Computed values

At the MACE-MPA-0+D3(BJ) (machine-learned potential) level, ordered InCl0.25I0.75 [#156] shows a lowest Γ-point phonon frequency excluding acoustic modes (imaginary reported as negative) of 16.71 1/cm.
At the DFT-PBE level, SbAlPAs [#160] shows a lowest Γ-point phonon frequency excluding acoustic modes (imaginary reported as negative) of 48.30 1/cm.
According to rigid-ion Morse (force field), LiCrTiO4 [#74] has a lowest Γ-point phonon frequency excluding acoustic modes (imaginary reported as negative) of 128.7 1/cm.
At the LAK level, Ag3Bi [#221] (remark: doubtful: differences from other cells or methods may come from unequal k-meshes, smearings or other settings) shows a lowest Γ-point phonon frequency excluding acoustic modes (imaginary reported as negative) of 58.05 1/cm.
According to PET-OMat-S (machine-learned potential), GeSi5 [#156] (biaxially strained by +2.25% in the (0001) plane) has a lowest Γ-point phonon frequency excluding acoustic modes (imaginary reported as negative) of 88.44 1/cm.
At the GFN1-xTB (tight binding) level, ordered Si0.5Ge0.5 [#6] shows a lowest Γ-point phonon frequency excluding acoustic modes (imaginary reported as negative) of 56.19 1/cm.
At the DFT-PBEsol level, B3AlP3As [P3m1] shows a lowest Γ-point phonon frequency excluding acoustic modes (imaginary reported as negative) of 89.97 1/cm.
At the SevenNet-0 (machine-learned potential) level, ScAlTa2O8 [Imm2] shows a lowest Γ-point phonon frequency excluding acoustic modes (imaginary reported as negative) of 103.4 1/cm.
At the DFT-PBEsol level, Ga2AlAs3 [#44] shows a lowest Γ-point phonon frequency excluding acoustic modes (imaginary reported as negative) of 74.24 1/cm.
At the r2SCAN+D3(BJ)-ATM level, W3S5Se [Cm] (+3% biaxial strain in the (001) plane) shows a lowest Γ-point phonon frequency excluding acoustic modes (imaginary reported as negative) of 124.3 1/cm.
According to PET-OMat-S (machine-learned potential), BiSb [#160] has a lowest Γ-point phonon frequency excluding acoustic modes (imaginary reported as negative) of 98.53 1/cm.
At the DFT-PBE level, osbornite (TiN) (-3% [001] uniaxial strain) shows a lowest Γ-point phonon frequency excluding acoustic modes (imaginary reported as negative) of 488.8 1/cm.
At the SevenNet-l3i5 (machine-learned potential) level, Mg2CaHgS4 [R3m] shows a lowest Γ-point phonon frequency excluding acoustic modes (imaginary reported as negative) of 37.94 1/cm.
At the DFT (r2SCAN) level, rhombohedral GeSe [#160] shows a lowest Γ-point phonon frequency excluding acoustic modes (imaginary reported as negative) of 121.1 1/cm.
At the DFT-PBE level, WRe [#65] (biaxially strained by +2% in the (100) plane) (remark: doubtful: differences from other cells or methods may come from unequal k-meshes, smearings or other settings) shows a lowest Γ-point phonon frequency excluding acoustic modes (imaginary reported as negative) of 87.51 1/cm.
According to MACE-MPA-0 (machine-learned potential), BaAl2HfO6 [#155] has a lowest Γ-point phonon frequency excluding acoustic modes (imaginary reported as negative) of -230.4 1/cm.
At the GFN1-xTB (tight binding) level, GeSi2 [#12] (+2.4% [100] uniaxial strain) shows a lowest Γ-point phonon frequency excluding acoustic modes (imaginary reported as negative) of 88.66 1/cm.
According to DFT-PBE, Ba2TaTiO6 [#225] has a lowest Γ-point phonon frequency excluding acoustic modes (imaginary reported as negative) of 118.4 1/cm.
According to DFT (LDA), cubic perovskite BaZrO3 (+2.4% [111] uniaxial strain) has a lowest Γ-point phonon frequency excluding acoustic modes (imaginary reported as negative) of 81.45 1/cm and an average ε_∞ of 4.934. Measurements on unstrained BaZrO3 (Pm-3m) find an electronic permittivity of 4.
At the MACE-MPA-0 (machine-learned potential) level, NaLaZr2O6 [Cm] shows a lowest Γ-point phonon frequency excluding acoustic modes (imaginary reported as negative) of -27.42 1/cm.
At the DFT-PBE level, CuAlCr4S8 [F-43m] (+1.5% biaxial strain in the (001) plane) shows a lowest Γ-point phonon frequency excluding acoustic modes (imaginary reported as negative) of 115.0 1/cm.
At the DFT-PBE level, CdHgMg2Se4 [#25] (shear strain of +1.5% between the [010] and [100] directions) shows a lowest Γ-point phonon frequency excluding acoustic modes (imaginary reported as negative) of 28.20 1/cm.
According to PET-OMAD-S (machine-learned potential), IrPdGe2 [#26] has a lowest Γ-point phonon frequency excluding acoustic modes (imaginary reported as negative) of 77.48 1/cm.
According to DFT-PBE, hexagonal BaTiO3 [#194] (under uniaxial strain of +2% in the [1-100] direction, other dimensions fixed) has a lowest Γ-point phonon frequency excluding acoustic modes (imaginary reported as negative) of -198.1 1/cm.
According to PET-OMAD-S (machine-learned potential), Mg4PI5 [#189] has a lowest Γ-point phonon frequency excluding acoustic modes (imaginary reported as negative) of -92.00 1/cm.
At the PET-MAD-S 1.6 (machine-learned potential) level, wurtzite HgSe shows a lowest Γ-point phonon frequency excluding acoustic modes (imaginary reported as negative) of 24.65 1/cm.
At the optB88-vdW level, TiSe2 [#164] (same cell size and shape as SnSe2) shows a lowest Γ-point phonon frequency excluding acoustic modes (imaginary reported as negative) of -82.91 1/cm.
At the MACE-MPA-0 (machine-learned potential) level, NbTaRuCo5 [#25] shows a lowest Γ-point phonon frequency excluding acoustic modes (imaginary reported as negative) of 104.8 1/cm.
At the MACE-MPA-0 (machine-learned potential) level, InB2AlN4 [#156] shows a lowest Γ-point phonon frequency excluding acoustic modes (imaginary reported as negative) of 73.31 1/cm.
At the PET-OMAD-S+D3(BJ) (machine-learned potential) level, ordered GaTe0.75Se0.25 [#156] shows a lowest Γ-point phonon frequency excluding acoustic modes (imaginary reported as negative) of 23.58 1/cm.
According to DFT (r2SCAN), CuZr [#221] (biaxially strained by +3% in the (111) plane) has a lowest Γ-point phonon frequency excluding acoustic modes (imaginary reported as negative) of 131.7 1/cm.
At the PET-OMat-S (machine-learned potential) level, MoCo9 [#187] shows a lowest Γ-point phonon frequency excluding acoustic modes (imaginary reported as negative) of 46.57 1/cm.